Q: What does GAM give for a neutral Ga vacancy (site 3 of 7) in InGa7TeSe7 (P1) (32-atom cell) (remark: doubtful: the moment doesn't fit the electron count, so bands are partly filled on this k-mesh)?
A: The total magnetization of the cell is 0.756 μB and the largest local spin magnetic moment μ_spin is 0.165 μB.

Q: What does r²SCAN give for a (010)-oriented surface of RuPdGeSi (Pmn2_1, #31) (11.3 Å thick layer)?
A: The mean distance to the closest neighbouring atom is 2.453 Å, the distance between the top and bottom atomic planes of the slab is 10.55 Å and the shortest interatomic distance is 2.420 Å.

Task: estimate the HSE06+D3(BJ) result for a neutral S interstitial in In8Te4Se3S (P3m1) (48-atom cell, from the pure elements) (remark: doubtful: it includes the strain energy of another functional's geometry).
Answer: formation enthalpy -0.56 eV

Task: estimate the r²SCAN result for a neutral Ti vacancy in TiIr2In (P4/mmm) (32-atom cell, from the pure elements).
Answer: formation enthalpy 3.67 eV

Task: estimate the GGA-PBEsol result for a neutral C self-interstitial in Si11C (P-4m2, #115) (calculated in a cell of 48 atoms).
Answer: electronic density of states near the Fermi level (within about 0.4 eV) 0.142 states/eV per atom

Q: What does DFT-LDA give for K2HgGeSe4 (I-42m, #121) (remark: doubtful: it includes the strain energy of another functional's geometry)?
A: The E_form is -0.68 eV/atom.

Task: estimate the MACE-MPA-0 (machine-learned potential) result for a neutral Ge vacancy defect in La5Co2Ge (Fmmm, #69) (32-atom supercell, elemental reference states).
Answer: formation enthalpy 2.37 eV

Task: estimate the r²SCAN result for the (10-10) surface of Ca3Ag3As2Sb (P-62m) (6.2 Å film).
Answer: calculated band gap Eg 0.00 eV

Q: What does GGA-PBEsol give for a Nb atom occupying a Te lattice site in a sheet of ZrTeS4 (1 out of 6)?
A: The total magnetization of the cell is 1 μB and the largest local spin magnetic moment μ_spin is 0.417 μB.

Task: estimate the HSE result for W substituting for Ta in KNaTa2O6 (Amm2) (1 in 6).
Answer: calculated largest spacing between adjacent energy levels near the Fermi level 2.881 eV and calculated E_LUMO − E_HOMO 0.000 eV

Task: estimate the PET-OMat-S (machine-learned potential) result for InGa4PSb4 (R3m, #160).
Answer: bulk modulus K 45 GPa

Q: What does r²SCAN give for a (010)-oriented film of CdGeN2 (approximately 14 Å thick, indexed in the unit cell of the ordered structure)?
A: The ionisation energy is 6.00 eV.